Computed values

Task: estimate the HSE06 hybrid DFT result for Al<sub>3</sub>NPAs (space group P3m1) (remark: doubtful: the gap is so narrow that the bands may be inverted).
Answer: average electron effective mass 0.16 m_e